Computed values

PBEsol run on orthorhombic Ga₃In₂P₄As in #44 finished: volume = 22.6 Å³/atom
SevenNet-l3i5 (machine-learned potential) run on FeCo2Pt5Ni2 in P4/mmm finished: volume = 13.2 Å³/atom